DFT results

Task: estimate the r2SCAN+rVV10 result for amorphous hafnium lutetium oxynitride (Lu/(Hf+Lu) = 0.42, N/(N+O) = 0.5) (remark: a learned potential made the glass).
Answer: density 9.747 g/cc, tensile modulus 144 GPa, mean cation coordination number 5.59, average distance between bonded atoms 2.181 Å and formation energy E_f -2.71 eV/atom

Task: estimate the r2SCAN+rVV10 result for amorphous silicon zirconium yttrium oxynitride (Zr/(Si+Zr+Y) = 0.17, Y/(Si+Zr+Y) = 0.16, N/(N+O) = 0.33) (remark: a learned potential made the glass).
Answer: density 3.584 g/cc, tensile modulus 115 GPa, mean cation coordination number 4.67, average distance between bonded atoms 1.918 Å and formation energy E_f -2.53 eV/atom

Task: estimate the r2SCAN+rVV10 result for a-Te0.55Ge0.4Se0.05 (remark: a learned potential made the glass).
Answer: density 5.405 g/cc, tensile modulus 25.7 GPa, CN_avg 2.83, average distance between bonded atoms 2.672 Å and formation energy E_f 0.0381 eV/atom

Task: estimate the r2SCAN+rVV10 result for a-Se-Sb-Ge (30 at.% Sb and 20 at.% Ge, balance Se) (remark: a learned potential made the glass).
Answer: density 5.056 g/cc, tensile modulus 22.7 GPa, CN_avg 2.76, average distance between bonded atoms 2.582 Å and formation energy E_f -0.124 eV/atom

Task: estimate the r2SCAN+rVV10 result for amorphous Si51Al27Ca22 oxide (remark: a learned potential made the glass).
Answer: density 2.727 g/cc, tensile modulus 82.7 GPa, mean cation coordination number 4.50, average distance between bonded atoms 1.892 Å and formation energy E_f -3.15 eV/atom

Task: estimate the r²SCAN result for W0.5Ni0.35P0.15 metallic glass (remark: a learned potential made the glass).
Answer: density 14.37 g/cc, CN_avg 12.0, average distance between bonded atoms 2.666 Å and formation energy E_f 0.0331 eV/atom

Q: What does r2SCAN+rVV10 give for a-Si0.69La0.24Ca0.07O1.81 (remark: a learned potential made the glass)?
A: The density is 3.526 g/cc, the tensile modulus is 71.5 GPa, the mean cation coordination number is 4.89, the average distance between bonded atoms is 2.001 Å and the formation energy E_f is -3.20 eV/atom.

Task: estimate the r2SCAN+rVV10 result for a-Bi0.5Zr0.45Hf0.05O1.75 (remark: a learned potential made the glass).
Answer: density 7.295 g/cc, tensile modulus 81.1 GPa, mean cation coordination number 5.83, average distance between bonded atoms 2.202 Å and formation energy E_f -2.58 eV/atom